{"formula": "wurtzite AlN", "sg": "P63mc", "case": "Mg on Al's site next to Ti on Al's site, charge -1, spin 1/2, about Cs symmetry, nucleus: Al with 4 N at 1.87 to 1.91 Å, 3.18 Å from the atom with the most spin, mean of 2 alike", "xc": "DD-PBE0 on HSE06 geometries", "quadrupole coupling constant C_Q(²⁷Al) [MHz]": -2.78, "net unpaired spin inside the atomic Voronoi polyhedron [electrons]": 0.006}